Computed values

r2SCAN meta-GGA predicts that diffusion of interstitial vanadium in NiSi2 (nickel disilicide) (space group Fm-3m, no. 225) has a Bader atomic charge of vanadium in the transition-state configuration of 0.89 e, a transition-state vanadium magnetic moment of 1.91 Bohr magnetons, a transition-state relaxation volume of 19.0 Å³, a nearest vanadium-silicon distance at the transition state of 2.35 Å and a nearest vanadium-nickel distance at the transition state of 2.38 Å. r2SCAN meta-GGA gives diffusion of interstitial vanadium in RuSi (ruthenium monosilicide) (space group Pm-3m, no. 221) a Bader atomic charge of vanadium in the transition-state configuration of 0.58 e, a transition-state vanadium magnetic moment of 0 Bohr magnetons, a transition-state relaxation volume of 25.0 Å³, a nearest vanadium-ruthenium distance at the transition state of 2.10 Å and a nearest vanadium-silicon distance at the transition state of 2.11 Å. r2SCAN meta-GGA gives VSi2 (space group P6222) (C40 structure) a net Bader charge of V on the site with 10 Si nearest neighbors of 0.85 e and a Bader charge of Si on the site with 5 Si and 5 V neighbors of -0.42 e. r2SCAN meta-GGA predicts that substitutional vanadium in Os (osmium) (space group P6_3/mmc, no. 194) has a q_Bader(V) of 1.26 e, a magnetic moment on the V atom of 0 Bohr magnetons, a V_rel of -0.9 Å³ and a shortest V-Os interatomic distance of 2.66 Å.